Calculated properties

Calculations on Co2GaGe in Fm-3m (+1.5% biaxial strain in the (001) plane) with PBEsol (remark: without LO-TO splitting) yield a highest Γ-point phonon frequency of 218 1/cm.
Calculations on ordered In0.2Ga0.4Al0.4As in #119 with PBEsol (remark: without LO-TO splitting) yield a highest Γ-point phonon frequency of 374 1/cm.
Calculations on CdGeBr6 in #148 with PBEsol (remark: without LO-TO splitting) yield a highest Γ-point phonon frequency of 200 1/cm.
Calculations on ordered Sr0.5Ca0.5O in #123 (under 8 GPa pressure) with PET-OMAD-S (machine-learned potential) (remark: without LO-TO splitting) yield a highest Γ-point phonon frequency of 403 1/cm.